DFT results

We ran r2SCAN meta-GGA on Nb4MoRu [No. 123] and found that its field gradient Vzz (Mo) is 0.30 ×10²¹ V/m², its field gradient's asymmetry (Mo) is 0.00, its quadrupole coupling size (Mo) is 0.157 MHz, its highest NQR line (Mo) is 0.047 MHz, its field gradient Vzz (Ru) is -5.29 ×10²¹ V/m² and its field gradient's asymmetry (Ru) is 0.00. We ran r2SCAN meta-GGA on V4GaC2As [No. 187] and found that its shear modulus is 128 GPa, its Young's modulus is 315 GPa, its Poisson ratio is 0.23, its density is 6.55 g/cm³, its hydrostatic bulk modulus is 196 GPa and its universal anisotropy index is 0.30. When Hf2Zn3Al [No. 194] is calculated with r2SCAN meta-GGA, the field gradient Vzz (Hf) is 0.63 ×10²¹ V/m², the field gradient's asymmetry (Hf) is 0.00, the quadrupole coupling size (Hf) is 51.7 MHz, the highest NQR line (Hf) is 11.1 MHz, the field gradient Vzz (Zn) is 3.56 ×10²¹ V/m² and the field gradient's asymmetry (Zn) is 0.20. When Y3NiRh2 [P4/mmm] is calculated with r2SCAN meta-GGA, the interband ε2 (3 eV) is 10 and the interband ε2 (5 eV) is 8.8. We ran r2SCAN meta-GGA on Sc2PtGe2 [No. 127] and found that its interband ε2 (0.5 eV) is 42, its interband ε2 (0.75 eV) is 21, its interband ε2 (1 eV) is 19, its interband ε2 (1.25 eV) is 22, its interband ε2 (1.5 eV) is 19 and its interband ε2 (2 eV) is 15. We ran HSE06 hybrid DFT on Ba2PrRuO6 [No. 225] (remark: 4f levels left out) and found that its theoretical least direct gap is 2.43 eV. When Cs2PuB2O7 [No. 15] is calculated with r2SCAN meta-GGA, the energy above hull is 0.0 meV/atom, the cohesive energy is 5.67 eV/atom, the density is 5.13 g/cm³ and the formation energy with spin-orbit coupling is -2.625 eV/atom. We ran r2SCAN+SOC on Sr7Y6SeF30 [No. 148] and found that its valence split off energy is 0.27 eV, its valence spin splitting is 0.00 meV, its valence spin splitting coefficient α is 0.00 eV Å, its conduction spin splitting is 0.00 meV and its conduction spin splitting coefficient α is 0.00 eV Å. We ran r2SCAN meta-GGA on Ca3PtGa3Sn2 [No. 189] (remark: metallic, and in good metals electrons carry most of the heat) and found that its bulk over shear modulus is 1.58, its longitudinal sound speed is 4.22 km/s, its transverse sound speed is 2.47 km/s, its mean sound speed is 2.74 km/s, its Debye temperature is 289 K and its minimum lattice thermal conductivity is 0.64 W/(m K). We ran r2SCAN meta-GGA on MgMnPt4Al2 [No. 166] (remark: elastically unstable) and found that its elastic constant (C11) is 258 GPa, its elastic constant (C12) is 157 GPa, its elastic constant (C13) is 120 GPa, its elastic constant (C33) is 294 GPa, its elastic constant (C44) is 12.8 GPa and its elastic constant (C14) is -50.5 GPa. We ran HSE06 hybrid DFT on (C2H6OS)(CH2Cl2) [P-1] and found that its theoretical least direct gap is 5.27 eV and its theoretical band gap with spin-orbit coupling is 5.24 eV. We ran r2SCAN meta-GGA on MnNb4C2S4 [No. 10] and found that its largest spin moment within a sphere is 4.13 μB. When Zr5Sn3N [No. 193] is calculated with r2SCAN meta-GGA, the states at Fermi level with spin-orbit coupling is 0.50 per eV per atom. We ran r2SCAN+U on FeAuO3 [No. 12] and found that its electron density of states mass is 2.1 m_e, its effective density of conduction states at 300 K is 7.6e+19 per cm³, its distance to the next conduction band of its spin is 0.52 eV, its hole mass is 2.1 m_e, its hole density of states mass is 6.4 m_e and its effective density of valence states at 300 K is 4.1e+20 per cm³. When Pb2US4Br [No. 12] is calculated with r2SCAN+rVV10 shifted to the HSE06 gap, the refractive index at 589 nm (at 26° from c) is 2.79, the refractive index at 589 nm (along b) is 3.19 and the refractive index at 589 nm (at 53° from a) is 3.39. We ran r2SCAN+rVV10 on Y2I2Cl [No. 12] and found that its electron mass (along b) is 0.94 m_e and its electron mass (along c) is 0.99 m_e.